Computed values

* BaRh₂Ge₂ [I4/mmm], neutral V_Ge, in the germanium-rich limit: r2SCAN E_f 2.79 eV
* LaAgAl [Pnma], neutral V_Ag, in the silver-rich limit: r2SCAN (remark: ends as Al on Ag's site beside a vacancy of Al) E_f 0.88 eV
* scheelite-type LaAsO₄, neutral V_As, in the arsenic-rich limit: r2SCAN E_f 9.43 eV
* NbOBr₂ [C2], neutral V_Nb, in the niobium-rich limit: r2SCAN+rVV10 E_f 4.98 eV